Compound, Symmetry, System, Method, Remark, Result
monoclinic C2N5Ti7, No. 12, -, DFT-r2SCAN, -, cell length a 10.00 Å; unit-cell parameter b 3.016 Å; c 9.053 Å; cell angle beta (conventional cell) 95.80 °
tetragonal Ni-Ga-Bi compound Ni5GaBi, No. 123, "indium incorporated on the bismuth sublattice (InBi), 1 out of 4", DFT-r2SCAN, -, cell length a 3.570 Å; c 7.321 Å; average distance from the impurity site to the 8 nearest atoms 2.634 Å; volume change per atom -0.767 %
zircon-type scandium orthovanadate, -, "lead incorporated on the scandium sublattice (Pb_Sc), 1 out of 6", DFT-r2SCAN, -, cell length a 6.849 Å; c 6.171 Å; average distance from the impurity site to the 8 nearest atoms 2.365 Å; volume change per atom 2.954 %
AlB2-type yttrium disilicide, -, "copper incorporated on the silicon sublattice (CuSi), 1 out of 16", DFT-r2SCAN, -, cell length a 4.048 Å; c 4.001 Å; average distance from the impurity site to the 3 nearest atoms 2.294 Å; volume change per atom -1.171 %
triclinic Ag2Cs2S3SeZr, No. 1, -, DFT-r2SCAN, -, cell length a 6.191 Å; unit-cell parameter b 6.206 Å; c 7.735 Å
trigonal NbS2Se2Sn, No. 164, "antimony incorporated on the tin sublattice (SbSn), 1 out of 4", r²SCAN+D3(BJ), -, cell length a 3.591 Å; c 12.13 Å; average distance from the impurity site to the 6 nearest atoms 2.609 Å; volume change per atom 0.821 %
tetragonal Hf-Mn-Pt compound HfMn2Pt9, No. 123, "silver incorporated on the platinum sublattice (AgPt) (site 4 of 4), Ag doping level: 5.56%", DFT-r2SCAN, -, cell length a 3.959 Å; c 11.82 Å; average distance from the impurity site to the 12 nearest atoms 2.824 Å; volume change per atom 0.625 %
cubic strontium nickel silicide (SrNiSi), No. 198, -, DFT-r2SCAN, -, cell length a 6.287 Å; crystal density 4.661 g/cm3; ⟨dNN⟩ 2.475 Å; shortest interatomic distance 2.255 Å
tetragonal HfSiO4 (hafnium orthosilicate), No. 141, "aluminum incorporated on the silicon sublattice (AlSi), Al doping level: 16.7%", DFT-r2SCAN, -, cell length a 6.568 Å; c 6.017 Å; average distance from the impurity site to the 4 nearest atoms 1.722 Å; volume change per atom 1.217 %
monoclinic ordered In0.625Al0.375As, No. 8, "iron incorporated on the aluminum sublattice (FeAl) (site 2 of 3), 1 out of 6", DFT-r2SCAN, -, cell length a 27.48 Å; unit-cell parameter b 4.203 Å; c 7.279 Å; average distance from the impurity site to the 4 nearest atoms 2.459 Å; volume change per atom -0.111 %
FeF2 (ferrous fluoride), -, "thin (001)-oriented layer, thickness t ≈ 10 Å", DFT-PBEsol, not the ground state, cell length a 4.938 Å; unit-cell parameter b 5.735 Å; ⟨dNN⟩ 1.993 Å; vertical height h between the lowest and highest atoms 8.627 Å
rhombohedral bismuth(III) telluride, No. 166, "silicon incorporated on the bismuth sublattice (SiBi), 1 out of 14", r²SCAN+D3(BJ), -, cell length a 4.365 Å; c 31.41 Å; average distance from the impurity site to the 6 nearest atoms 3.006 Å; volume change per atom -1.929 %
RhCo6Ni2Al3, Fmmm, -, DFT-r2SCAN, -, cell length a 4.903 Å; unit-cell parameter b 7.820 Å; c 14.72 Å
rhombohedral Ti-Mo-Co compound Ti2MoCo9, No. 160, -, DFT-r2SCAN, -, cell length a 5.026 Å; c 18.32 Å
monoclinic scandium gallium aluminum nitride (Sc4GaAl3N8), No. 8, "yttrium incorporated on the scandium sublattice (YSc) (site 4 of 4), 1 out of 8", DFT-r2SCAN, -, cell length a 11.55 Å; unit-cell parameter b 3.358 Å; c 11.56 Å; average distance from the impurity site to the 4 nearest atoms 2.204 Å; volume change per atom 2.043 %
monoclinic C3Si2, No. 8, "nitrogen incorporated on the carbon sublattice (NC) (site 6 of 6), 1 out of 30", DFT-HSE06, -, cell length a 10.06 Å; unit-cell parameter b 3.013 Å; c 7.294 Å; average distance from the impurity site to the 4 nearest atoms 1.824 Å; volume change per atom 0.550 %
tetragonal Ti-Co-Ni-Al compound Ti2Co3Ni4Al5, No. 99, "lithium incorporated on the nickel sublattice (LiNi) (site 3 of 4), Li doping level: 12.5%", DFT-r2SCAN, -, cell length a 2.844 Å; c 20.90 Å; average distance from the impurity site to the 14 nearest atoms 2.703 Å; volume change per atom 0.815 %
rhombohedral B2Ba2MgO6, No. 166, "chlorine incorporated on the oxygen sublattice (ClO), 1 out of 24", DFT-r2SCAN, -, cell length a 5.497 Å; c 16.92 Å; mean dopant–nearest-neighbour distance 2.270 Å; volume change per atom 5.097 %
tetragonal Fe-Co-Al compound Fe3Co4Al, No. 123, "zinc incorporated on the cobalt sublattice (ZnCo), 1 out of 16", DFT-PBEsol, -, cell length a 3.978 Å; c 5.646 Å; average distance from the impurity site to the 14 nearest atoms 2.621 Å; volume change per atom 0.812 %
tetragonal Mn-Ni-Ga compound MnNi2Ga3, No. 123, -, DFT-r2SCAN, -, cell length a 2.819 Å; c 9.541 Å; crystal density 8.356 g/cm3; ⟨dNN⟩ 2.520 Å; shortest interatomic distance 2.478 Å
triclinic Cd5S2Te4Zn, No. 1, "antimony incorporated on the tellurium sublattice (SbTe) (site 3 of 4), 1 out of 8", DFT-r2SCAN, -, cell length a 4.356 Å; unit-cell parameter b 7.725 Å; c 11.74 Å; average distance from the impurity site to the 4 nearest atoms 2.724 Å; volume change per atom -0.309 %
orthorhombic CdS3SeZn3, No. 28, "copper incorporated on the cadmium sublattice (CuCd), 1 out of 4", DFT-r2SCAN, -, cell length a 7.832 Å; unit-cell parameter b 7.812 Å; c 5.536 Å; average distance from the impurity site to the 4 nearest atoms 2.322 Å; volume change per atom -2.408 %
ordered Ge0.4Si0.6C, -, "phosphorus incorporated on the silicon sublattice (PSi) (site 2 of 3) in a sheet, 1 out of 12", DFT-r2SCAN, -, cell length a 2.899 Å; unit-cell parameter b 2.946 Å; vertical height h between the lowest and highest atoms 10.70 Å; average distance from the impurity site to the 4 nearest atoms 1.766 Å; change in the in-plane area per atom -0.738 %
hexagonal Sr-Pd-Au compound SrPdAu4, No. 187, "hafnium incorporated on the strontium sublattice (HfSr), 1 out of 6", DFT-r2SCAN, -, cell length a 5.560 Å; c 4.608 Å; average distance from the impurity site to the 18 nearest atoms 3.399 Å; volume change per atom -0.684 %